amorphous SiO₂ with 4.1×10¹⁴ OH/cm², reaction [C4H7O2]* + Ru(EtCp)2 → EtCp* + [C4H7O2]Ru(EtCp) (Ru(EtCp)2 = bis(ethylcyclopentadienyl)ruthenium) at a full inhibitor layer of butanoic acid (bound by nPrCOOH + OH* → C4H7O2* + H2O; 3.4 per nm²), less one molecule per cell,, lateral cell area: 1.45 nm² by optB88-vdW//r2SCAN+rVV10 (remark: not checked against measurements; from a constrained structure, not a true saddle; one patch of a glass that a learned potential made; the slab has a lower form) -> ΔETS (vs. separated reactants) 2.72 eV, ETS − EIS, with the adsorbed state as initial state (IS) 3.77 eV